First-principles data

formula  method  remark  adsorption energy from the free atom (negative if bound) [eV]
isolated Ru adatom on Co(0001) covered with 0.25 ML of O  r2SCAN+rVV10  this method missed its lab check on metal adatoms; functionals disagree on its spin; the added element's arrangement is assumed  -4.661
single Ta adatom on the Cu(111) surface  r2SCAN+rVV10  this method missed its lab check on metal adatoms  -4.079
single Cu adatom on the Ru(0001) surface whose outermost layer is one-quarter Ir  r2SCAN+rVV10  this method missed its lab check on metal adatoms; the program warned about an electronic state; the added element's arrangement is assumed  -3.638
isolated Mo adatom on the bare MgO(100) surface  HSE06+D3(BJ)//r2SCAN+rVV10  the same calculation in r2SCAN+rVV10 missed its lab check on metal adatoms  -0.843